First-principles data

Formula; Space group; Theory; Result
AuScS2; P2/c; r2SCAN; VB1–VB2 splitting 0.03 eV
Cr(Se2O5)(SeO4); Cc; r2SCAN; "nearest-neighbour bond length d(Se–O) 1.59 Å; nearest-neighbour bond length d(Cr–O) 1.82 Å"
Ga₄Zn₄Y₃; Immm; r2SCAN; "nearest-neighbour bond length d(Zn–Ga) 2.51 Å; nearest-neighbour bond length d(Y–Ga) 3.02 Å; nearest-neighbour bond length d(Y–Zn) 3.06 Å"
CoCuRb₂Br₆; P1̄; r2SCAN+U+rVV10; total magnetic moment per atom 0.20 μ_B/atom
W3Fe3C; Fd-3m; r2SCAN with spin–orbit coupling; magnetic polarization J (spin only) 1.02 T
W5Ge3; I4/mcm; r2SCAN; "imaginary part of the interband dielectric function at 0.5 eV 89; imaginary part of the interband dielectric function at 0.75 eV 68; imaginary part of the interband dielectric function at 1 eV 58; imaginary part of the interband dielectric function at 1.25 eV 46; imaginary part of the interband dielectric function at 1.5 eV 31; imaginary part of the interband dielectric function at 2 eV 22"
Cr₂Nb₄Si₅; Ibam; r2SCAN; "main component V_zz of the EFG tensor at Cr 2.34 ×10²¹ V/m²; electric field gradient asymmetry η at the chromium nucleus 0.23; modulus of the chromium nuclear quadrupole coupling e²Qq/h 8.49 MHz; maximum chromium nuclear quadrupole resonance (NQR) frequency 4.29 MHz"
BiLa₆As₃Te₂; C2/m; r2SCAN+rVV10; "avg. Bader charge (La) 1.60 e; avg. Bader charge (Bi) -1.55 e; avg. Bader charge (As) -1.78 e; avg. Bader charge (Te) -1.35 e"